Compound & Space group & System & Method & Remark & Result \\
\hline
4H-SiC & - & molybdenum-for-silicon substitution (Mo$_\text{Si}$), 4H polytype, charge 0, spin 1, on the quasi-cubic site of Si, about C3v symmetry & r2SCAN on HSE06 geometries & - & integrated spin density summed over all C sites 0.22 electrons; integrated spin density summed over all Mo sites 1.52 electrons; integrated spin density summed over all Si sites 0.27 electrons \\
a single Hf adatom at an A step (with a square microfacet) of Pd(111) & - & - & transition-state theory on PBEsol & the same calculation in r2SCAN+rVV10 missed its lab check on barriers; the adatom is metastable, as it's lower once it enters or rearranges the surface; only a scale, as the barrier is under 3 kT & terrace hopping rate per path at 100 °C 1.4e+11 s⁻¹; terrace hopping rate per path at 250 °C 3.1e+11 s⁻¹; terrace hopping rate per path at 400 °C 4.8e+11 s⁻¹ \\
sulfur-doped In$_{2}$O$_{3}$ (Ia-3) containing 4.8×10²⁰ cm⁻³ of substitutional S_O (1.04% of that sublattice) & - & periodic array of neutral dopants, at the undoped r2SCAN lattice, site symmetry 1 & r2SCAN & not checked against measurements & average S nearest-neighbor distance 2.428 Å; min. NN distance of S 2.353 Å; longest bond distance from S to its first coordination shell 2.492 Å; off-centre displacement of sulfur 0.23 Å; ⟨d$_{NN}$⟩ of the replaced atom in the pure host 2.188 Å \\
bare Al(111) & - & reaction SiH3* → SiH2* + H* (further dissociation; following SiH4 → SiH3* + H*; the grafted Si is bonded to one Al of the surface), 1.10 nm² cell & rev-vdW-DF2//r2SCAN+rVV10 & not checked against measurements; other bonds change too & reaction energy 0.05 eV \\
HfO$_{2}$ & Pca2$_{1}$ & strontium-for-hafnium substitution (Sr$_\text{Hf}$), net spin 1 μB at charge +1 and 0 μB at charge 0 & HISS & the same atoms are lower as another defect; such values missed their lab check & PL band width W(0 K) for electron capture by the +1 state 0.58 eV \\
amorphous indium gallium zinc oxide with an atomic ratio of In:Ga:Zn = 1:2:1 & - & Zn atom (bonded to 4 O; 3.28 Å from the defect) at an O vacancy (charge +2; the missing O was bonded to 2 In, 1 Ga and 1 Zn; nearest metals Ga at 2.1 Å, In at 2.3 Å, Zn at 2.6 Å, In at 3.1 Å and Zn at 3.3 Å) & r2SCAN & not checked against measurements; a learned potential made the glass; without the cell's charged background, about 0.2 eV higher per unit of positive charge; with the core hole its sign may differ & Zn 1s binding energy shift without final-state effects, relative to the Zn average in the defect-free film 0.48 eV; Zn 1s binding energy shift in the initial-state approximation, relative to the same atom without the defect 0.00 eV \\
reaction Ir(cod)(Cp)* + O* → Ir(cyclo[CCHCHCHCH])(cod)* + OH* on Ir(111) precovered with 7.4 O per nm² & - & 1.61 nm² cell, cod: 1,5-cyclooctadiene & optB88-vdW//rev-vdW-DF2 & the same calculation in rev-vdW-DF2 missed its lab check on clean surfaces' barriers; a lower path, on which other bonds change too, may exist & E$_{act}$ vs. separately adsorbed reactants 0.75 eV \\
ZrN & Fm$\bar{3}$m & cleavage along the (210) plane, cut between atomic planes 1.03 Å apart, with Zr and N outermost on both sides & r2SCAN & r2SCAN probably overstates the clean faces' magnetism & normal traction T$_{n}$ at rigid opening δ = 0.15 Å 20.7 GPa; normal traction T$_{n}$ at rigid opening δ = 0.3 Å 31.5 GPa; normal traction T$_{n}$ at rigid opening δ = 0.45 Å 35.8 GPa; normal traction T$_{n}$ at rigid opening δ = 0.53 Å 36.3 GPa; normal traction T$_{n}$ at rigid opening δ = 0.6 Å 36.0 GPa; normal traction T$_{n}$ at rigid opening δ = 0.8 Å 32.7 GPa \\
OH-terminated α-cristobalite SiO$_{2}$(101) with 4.9 single Si-OH groups per nm² & - & band of the scissor of CH2 bonded to C and N (mixed with the antisymmetric deformation of CH3 bonded to C; 2 modes per cell) at the reacting site after the step O-SiMe3* + SiH2(NEt2)2 → O-SiH2(NEt2)* + SiMe3(NEt2) (earlier: SiMe3(NMe2) binds at O-H and loses NMe2 as HNMe2), 1.6 nm² cell & rev-vdW-DF2 & such values missed their lab check in r2SCAN+rVV10; the product may have lower forms & ω$_{harm}$ (intensity-weighted mean) 1447 1/cm \\
gas-phase proton-transfer reaction HfCl$_{2}$I$_{2}$ + HI → HfClI$_{3}$ + HCl & - & - & transition-state theory with Eckart tunneling on PW6B95-D3(BJ)//ωB97X-D3(BJ) & the same calculation in ωB97M-V missed its lab check on rates & log10 of the high-pressure-limit rate constant (cm³ molecule⁻¹ s⁻¹) at 100 °C -18.4; log10 of the high-pressure-limit rate constant (cm³ molecule⁻¹ s⁻¹) at 200 °C -17.3; log10 of the high-pressure-limit rate constant (cm³ molecule⁻¹ s⁻¹) at 300 °C -16.6; log10 of the high-pressure-limit rate constant (cm³ molecule⁻¹ s⁻¹) at 400 °C -16.0 \\
Pd_6 on bare wz-ZnO(10$\bar{1}$0) & - & lowest flat-lying form & r2SCAN+rVV10 & - & closest Pd···Pd contact within the cluster 2.51 Å; minimum distance to surface O atoms 1.99 Å; q$_{B}$(cluster) 0.12 e; Σm_Hirshfeld over the cluster atoms (spin only) 0.0 μ_B; cluster adhesion energy referenced to the unrelaxed gas-phase cluster in its supported shape (positive means bound) 8.41 eV \\
bcc Ta & - & helium interstitial (He$_\text{i}$), in the lowest form on its migration path & RPBE & the same calculation in PBEsol missed its lab check & lowest principal value of the force dipole tensor (positive when it dilates the crystal) 7.0 eV; intermediate principal elastic dipole component (sign convention: positive = expansive) 7.0 eV; maximum eigenvalue of the elastic dipole tensor P$_{ij}$ (positive = expansive) 8.6 eV \\
zinc-blende BP & F-43m & interstitial Cr, in the growth that favours it most, with chemical potentials relative to the elements of -0.51 eV for Cr & r2SCAN with HSE06 band edges & a lower state may be missing; not checked against measurements & E$_{f}$(q = +1, E$_{F}$ = E$_{VBM}$) 3.86 eV; E$_{f}$(q = 0, E$_{F}$ = E$_{VBM}$) 4.62 eV; E$_{f}$(q = -1, E$_{F}$ = E$_{VBM}$) 6.59 eV; E$_{f}$(q = -2, E$_{F}$ = E$_{VBM}$) 9.23 eV; formation energy (E$_{F}$ = E$_{g}$/2) 4.62 eV \\
B-Nb$_{2}$O$_{5}$ & - & barium-for-niobium substitution (Ba$_\text{Nb}$) & HSE06 & the host's gap is unsure & charge-state transition level (1-/3-) referenced to the VBM 2.25 eV; charge-state transition level (1-/3-) under the CBM 1.83 eV \\
hexagonal La$_{2}$O$_{3}$ & - & yttrium–vacancy complex (Y$_\text{La}$–V$_\text{O}$), charge 0, on the O site with 6 La at 2.73 Å, atom: O with 5 La at 2.68 to 2.75 Å and 1 Y at 2.80 Å, 2.8 Å from the defect & PBEsol ΔSCF on r2SCAN geometries & such values missed their lab check & O 1s binding energy shift with respect to the corresponding site in the pristine bulk -0.06 eV; O 1s core-level binding energy shift relative to the average over O sites in the perfect crystal -0.32 eV \\
CH$_{3}$C(CH$_{2}$)OH* → CH$_{3}$C(CH)OH* + H* on Al/Cu-terminated η2-CuAl(001) (axes b < c < a) & - & - & RPBE//rev-vdW-DF2 & - & E$_{TS}$ − E$_{IS}$, with the adsorbed reactant as initial state 1.40 eV; E$_{a}$,app (from the gas-phase reactant) 0.64 eV \\
clean Au(111) & - & ordered monolayer of the alcohol C12H26O (R-OH → RO* + ½ H2, R = dodecyl), 4.58 molecules per nm², 1 per cell & BEEF-vdW on rev-vdW-DF2 geometries & this kind of calculation missed its lab check; such changes were mostly too negative; without the herringbone reconstruction & coating-induced work function change -0.70 eV \\
amorphous indium gallium zinc oxide with an atomic ratio of In:Ga:Zn = 3:1:1 & - & O atom (bonded to 4 In; 2.64 Å from the defect) at interstitial H (charge -1; as H on metal; nearest metals In at 1.7 Å, Ga at 2.4 Å, Ga at 2.9 Å, In at 2.9 Å and In at 3.2 Å) & HSE06 on r2SCAN geometries & such values missed their lab check; a learned potential made the glass; usually not the lowest form at this charge & ¹⁷O NMR quadrupolar coupling parameter C_Q -3.00 MHz \\
gaseous Zr2(C6H15NSi)2(NMe2)4 (C6H15NSi has SMILES CC[Si]([N-2])(CC)CC) & - & from the crystal with space group P21/c, 2 formula units per primitive cell, hypothetical packing copied from the Ti analogue & rev-vdW-DF2 & - & dipole moment 0.00 D; lowest harmonic vibrational frequency 23 1/cm; average zirconium–nitrogen bond length 2.071 Å; mean bridged Zr–Zr separation 3.095 Å \\
V_Ge near the HfO$_{2}$/Ge(001) interface & - & 7.5 Å into the Ge from interface 1, the upper (001) face of Ge against HfO2, at a site bonded to 4 Ge, Fermi level at the VBM of Ge, against Ge & r2SCAN & one site in one model; not checked against measurements & defect formation energy E$_{f}$ for q = -3 3.39 eV \\
cubic GaP & - & boron interstitial (B$_\text{i}$) & HSE06 & a charge may not be stable; a lower state may be missing; this method missed its lab check & charge-state transition level (3+/1+) referenced to the VBM 0.06 eV; charge-state transition level (3+/1+) under the CBM 2.20 eV \\
amorphous In-Ga-Zn oxide (In:Ga:Zn = 2:1:2) & - & Zn atom (bonded to 4 O and 1 H; to 5 O without the defect; 1.86 Å from the defect) at an O vacancy holding one H (charge +1; as H on metal; the missing O was bonded to 2 Ga and 1 Zn; nearest metals Ga at 1.7 Å, Zn at 2.1 Å, Ga at 2.8 Å, Zn at 2.9 Å and In at 3.4 Å) & LAK on r2SCAN geometries & such values missed their lab check; a learned potential made the glass; includes a lasting rearrangement of the glass & ⁶⁷Zn NQCC (C_Q) 12.5 MHz \\
Si$_{0.5}$Ge$_{0.5}$(100)-2×1 with one F saturating the dangling bond of each dimer atom & - & etch step (*Ge)(*Si)(*SiF)GeF + HF(g) → (*Si)(*SiF)GeF2 + *GeH (HF breaking the Ge-Ge back bond), at the Ge that starts bonded to F at 1.75, Si at 2.40, Si at 2.47 and Ge at 2.43 Å, whose 2.43 Å bond breaks, 1.22 nm² cell & HSE06-D3(BJ)//r2SCAN+rVV10 & its k-points omit Γ, so the gap may be too wide; one random arrangement of the alloy & computed thin-slab energy gap before the reaction step, taking surface states into account 1.83 eV; energy of the highest occupied state of the initial slab, referenced to vacuum -7.37 eV; vacuum-referenced lowest unoccupied eigenvalue of the slab prior to the step -5.54 eV; computed electronic gap of the thin slab model at the TS geometry, counting surface states 1.74 eV; computed E$_{g}$ of the thin slab with adsorbed products, surface states included 1.95 eV \\
amorphous InGaZnO4 of low density (5.53 g/cm³) & - & O vacancy with one H 2.6 Å away (charge 0; as H on metal; the missing O was bonded to 1 Ga and 3 Zn; the metals nearest to the vacant site are Ga at 2.0 Å, Zn at 2.3 Å, Zn at 2.6 Å, Zn at 2.8 Å and Zn at 3.3 Å) & HSE06 on r2SCAN geometries & not checked against measurements; a learned potential made the glass; the structure isn't a minimum in HSE06; it may ionize in a larger cell; this form is never the stable one in HSE06 & root-mean-square width of the entire electron spin resonance spectrum arising from indium, gallium and hydrogen hyperfine interactions 68.2 mT; square root of the second central moment of the full EPR spectrum due to In, Ga and H hyperfine interactions without the nucleus contributing most 33.0 mT; participation ratio (PR) of the spin density as a fraction of a roughly 170-atom cell 0.052 \\
Al$_{2}$Cu & I4/mcm & phosphorus atoms randomly occupying aluminum lattice sites, 2.9 per 100 lattice sites, or 4% of the Al sites & PBEsol & - & g(E$_{F}$), electronic density of states per atom at the Fermi level 0.33 states/(eV atom) \\
bilayer of GaSe-type Ga2SeTe (Se-Ga-Ga-Te from the bottom) in AbbA BaaB stacking & - & sites lettered from the bottom, anions in capitals & r2SCAN+rVV10 & - & interlayer distance between facing atomic planes 3.451 Å; ω$_{shear}$ (rigid layers) 11.9 1/cm; interlayer breathing mode frequency in the rigid-layer approximation 23.1 1/cm \\
first-order saddle point on the gas-phase protolysis pathway from SiHCl(CH$_{3}$)$_{2}$ + H$_{2}$ to SiH$_{2}$ClCH$_{3}$ + CH$_{4}$ & - & singlet path & ωB97X-D3(BJ) & - & imaginary frequency ν‡ (absolute value) 1276 1/cm; length of the additional Si-H bond between the two reactants 1.63 Å; MBO of the extra Si–H bond between the two reactants 0.31; q$_{Hirshfeld}$ (first reactant fragment) 0.03 e \\
β-Ga2O3 & C2/m & P on O's site, on the O site with 3 Ga neighbours at a mean 1.87 Å, net spin 1 μB at charge +2 and 0 μB at charge +1, in a metastable form at charge +2 & HISS & one charge is never the lowest (negative U); this method missed its lab check & charge-state transition level (2+/1+) referenced to the VBM 1.55 eV; charge-state transition level (2+/1+) under the CBM 3.84 eV \\
ZrHfO$_{4}$ & Pc & gold-for-hafnium substitution (Au$_\text{Hf}$), net spin 0 μB at charge -1 and 1 μB at charge -2 & r2SCAN & such barriers missed their lab check, and real ones can be far lower & classical e⁻ capture barrier (CCD curve crossing, q$_{initial}$ = -1) 0.23 eV; electron capture barrier from Marcus theory (initial charge state -1) 0.24 eV \\
bixbyite In$_{2}$O$_{3}$ & - & boron-for-indium substitution (B$_\text{In}$), C2-symmetric In site, charge +3, 1 unpaired electron, B relaxed off the site, no free-carrier scattering, 1e20 defects/cm³, 300 K, relaxation-time approximation & r2SCAN + T-matrix and Boltzmann transport & this method missed its lab check on dopants that give free carriers; the defect's scattering is probably a little low; leaves out scattering by the defect's spin or reorientation & phonon frequency at 50% thermal conductivity accumulation 1.2 THz; MFP below which phonons contribute 50% of the lattice thermal conductivity 180 nm \\
a-In-Zn-O (cation ratio In:Zn = 1:3) & - & O atom (neighbours Zn at 1.95 Å (which has 3 O), Zn at 1.98 Å (4 O), Zn at 2.10 Å (3 O), In at 2.22 Å (6 O), Zn at 2.41 Å (4 O); 2.23 Å from the defect) at an O vacancy with one H 3.7 Å away (charge -1; as H on metal; the missing O was bonded to 4 Zn; the metals nearest to the vacant site are Zn at 1.3 Å, Zn at 1.7 Å, Zn at 1.7 Å, Zn at 2.8 Å and In at 3.3 Å) & HSE06 ΔSCF on r2SCAN geometries & not checked against measurements; a learned potential made the glass; it may ionize in a larger cell; metals trap two of the electrons, and in HSE06 such forms are almost never as stable as charge +1; includes a lasting rearrangement of the glass; without the cell's charged background, about 0.2 eV higher per unit of positive charge & E$_{B}$(O 1s) − ⟨E$_{B}$(O 1s, defect-free film)⟩ -0.61 eV \\
cubic Y$_{2}$O$_{3}$ & - & aluminum–zirconium complex (Al$_\text{Y}$–Zr$_\text{Y}$), charge +2, C1 symmetry & HSE06 at r2SCAN's lattice & - & mean Al–O distance (defect Al to 4 O neighbours) 1.856 Å \\